{"compound": "orthorhombic SnHgAg₂Se₂S₂", "space_group": "Fmm2, orthorhombic", "method": "r2SCAN+rVV10", "sunlight absorbed by an opaque piece [%]": 73, "daylight through a 10 nm film [%]": 60, "width of hyperbolic range [eV]": 0.00, "mean interband ε2 from 800 to 2500 nm": 2.9}